Formula	Space group	System	Functional	Remark	Defect pairing energy (negative when pairing is favourable) [eV]
monoclinic Sn2Ge2AsO7	Cm	middle pair	optB86b-vdW	doubtful: it includes the strain energy of another functional's geometry	-2.185
triclinic Mo6S7Br	P1	middle pair	DFT-PBEsol	-	0.736